crystal  theory  remark  d(Mo–O) at the transition state for the bond being cleaved [Å]  net QTAIM charge on the adsorbate in the transition state [e]  ZPE difference between transition state and initial state [eV]
the reaction MoO2* → MoO* + O* on Mo(110)  rev-vdW-DF2  the saddle has no imaginary mode on a rigid slab; an earlier saddle may be higher  3.15  -1.80  0.00